crystal  space group  method  result
Ti₄C₂AsTe  P-6m2  r2SCAN  optical absorption per unit volume of a small spherical particle in water between 400 and 700 nm 14 μm²/μm³; optical absorption per unit volume of a small spherical particle in water between 700 and 1350 nm 6.6 μm²/μm³
ZrAsP  P4/nmm  r2SCAN  real dielectric function ε1(633 nm) 13; optical dielectric constant (imaginary part, 633 nm) 26
discandium carbide (Sc₂C)  P-3m1  r2SCAN  shear modulus μ 34.5 GPa; Young's modulus 90.7 GPa; Poisson's ratio (μ) 0.32; mass per unit volume 3.13 g cm⁻³; bulk modulus 80.3 GPa; universal elastic anisotropy index 7.5
ZnAs4  P21/c  r2SCAN  reflectance at 450 nm 44 %; reflectance at 550 nm 45 %; reflectance at 633 nm 45 %; reflectance at 650 nm 44 %
rruffite (Ca₂Cu(AsO₄)₂·2H₂O)  -  r2SCAN  formation energy per atom -1.74 eV per atom
olivine-type Mn₂SiS₄  Pnma  r2SCAN  C11 93.9 GPa; C12 40.3 GPa; C13 36.4 GPa; C22 94.2 GPa; C23 37.1 GPa; C33 146 GPa
La₂AlGe  Amm2  r2SCAN  average net Bader charge per La atom 1.21 e; average net Bader charge per Al atom -0.37 e; average net Bader charge per Ge atom -2.06 e
RaAt₂  Fm-3m  r2SCAN+rVV10  energy spacing of the two uppermost valence bands 0.23 eV